First-principles data

bare Mo(110), bis(tert-butylimido)bis(dimethylamido)molybdenum adsorbed on a full inhibitor layer of ethanol (bound by EtOH → C2H5O* + ½ H2; 5.9 per nm²), less one molecule per cell,, 1.54 nm² cell by optB88-vdW//r2SCAN+rVV10 (remark: not checked against measurements; the reference layer relaxed to a lower form) => molecular adsorption energy, E(surface + molecule) − E(surface) − E(molecule) -0.98 eV
interstitial H in amorphous In-Ga-Zn oxide (In:Ga:Zn = 1:3:2), charge -1, as a hydroxyl whose O is bonded to Zn at 1.91 Å, In at 2.10 Å, with the next O 1.69 Å from H by DFT-r2SCAN (remark: a learned potential made the glass; this method's wavenumbers just missed their lab check) => ν_O-H (harmonic) 3340 cm⁻¹, O–H bond distance 0.981 Å, Bader atomic charge of H 0.61 e